Compound; System; Theory; Remark; Mode frequency (harmonic) [cm^-1]
hexagonal GaN; defect pair of an As atom occupying a N lattice site and Be in an interstitial position, charge +2, Cs symmetry, local vibrational mode: the 2nd highest of 7; RPBE at r2SCAN's lattice; may lie within the host's longitudinal optical band; 761